| formula | case | method | interatomic distance R(Mg-C) for the bond cleaved during the reaction [angstrom] | Mayer bond order of the Mg–C bond broken in the reaction | interatomic distance R(Al-Cl) for the bond cleaved during the reaction [angstrom] | Mayer bond order of the Al–Cl bond broken in the reaction | Mg-Cl bond distance (bond that forms during the reaction) [angstrom] | magnesium-chlorine bond order from Mayer analysis for the bond that the reaction forms |
|---|---|---|---|---|---|---|---|---|
| reactant complex of the gas-phase ligand exchange MgCp2 + AlCl3 → MgCpCl + AlCpCl2 | 2S+1 = 1 | ωB97X-D3(BJ) | 2.34 | 1.15 | 2.10 | 1.16 | 5.25 | 0.00 |